Computed values

Calculations on the reaction Al(NMe2)* + 2 F* → Al vacancy + AlF2(NMe2)(g) at a top Al atom (originally bonded to 2 O and 2 F) on amorphous Al2O3 with 7.2×10¹⁴ F atoms/cm² (1.11 nm² slab cell) with r²SCAN+rVV10 (remark: not checked against measurements; one patch of a glass that a learned potential made; the surface is metastable, as it has a lower form) yield a desorption energy (E_des) of the etch product of 3.22 eV.
With HSE06-D3(BJ)//r²SCAN+rVV10, we obtain for the reaction Al(C2H5)3* → Al vacancy + Al(C2H5)3(g) at a top Al atom (originally bonded to 5 F) on AlF3 in the amorphous phase (1.39 nm² slab cell) (remark: not checked against measurements; a state may be metastable; one site of one small amorphous model) a desorption energy (E_des) of the etch product of 2.06 eV.